Calculated properties

amorphous InGaZnO₄ with a low mass density of 5.53 g cm⁻³, O atom (bonded to 2 In and 1 Zn; to 3 In and 1 Zn without the defect; 3.65 Å from the defect) at interstitial H (charge +1; as a hydroxyl; nearest metals In at 2.5 Å, Zn at 2.6 Å, In at 2.6 Å, Zn at 2.7 Å and Ga at 2.9 Å); r2SCAN meta-GGA (remark: such values missed their lab check; a learned potential made the glass; includes a lasting rearrangement of the glass); ¹⁷O NMR quadrupolar coupling parameter C_Q: 5.37 MHz; EFG asymmetry parameter η: 0.16